[DFT (PBE)] Ga₂InScO₆ (No. 146), +0.75% biaxial strain in the (0001) plane: strain normal to the (0001) plane = -0.605 %
[DFT (PBEsol)] NiCoSi (No. 216): density of states within about 0.2 eV of the Fermi level = 1.465 states/eV per atom, mean Fermi velocity = 2.064 10⁵ m/s, spin polarisation near the Fermi level = -59.50 %, largest spin moment on one atom = 0.987 μB
[PET-OMat-S (machine-learned potential)] HfWO5 (Pm), at 5 GPa: volume = 12.9 Å³ per atom
[DFT (PBEsol)] TaNbN2 (Cm), -2% biaxial strain in the (010) plane: density of states within about 0.4 eV of the Fermi level = 0.512 states/eV per atom, energy relative to the unstrained cell = 8.895 meV/atom, mean in-plane stress, positive in tension = -4.914 GPa
[DFT (PBEsol)] WHfN₂ (No. 123) (remark: doubtful): formation energy = -0.91 eV per atom
[DFT (PBEsol)] SnTiCaSrO₆ (No. 47): volume = 12.4 Å³ per atom
[DFT (PBE)] MoNiSi (No. 189), at 3 GPa: density of states within about 0.2 eV of the Fermi level = 0.913 states/eV per atom
[PET-MAD-S 1.6 (machine-learned potential)] Ga₅N₂As₃ (No. 44), at 3 GPa: volume = 17.0 Å³ per atom
[DFT (PBEsol)] La2FeAlO6 (R-3), +3% biaxial strain in the (0001) plane, other dimensions held (remark: doubtful): net magnetic moment = 0.25 μB per atom
[r2SCAN meta-GGA] MoTi₂HfO₈ (No. 65): net magnetic moment = 0.17 μB per atom
[rev-vdW-DF2] H₂TeO₄ (No. 19), -2.25% biaxial strain in the (001) plane, other dimensions held: mean electron effective mass = 0.54 electron masses
[DFT (PBEsol)] GaInO₃ (No. 8), +1% uniaxial strain along [010]: lattice constant a = 12.16 Å, lattice constant b = 3.208 Å, lattice constant c = 6.412 Å, density = 6.428 g/cm³, mean distance to the nearest neighbour = 1.956 Å, shortest distance from Ga to its first shell of neighbours = 1.879 Å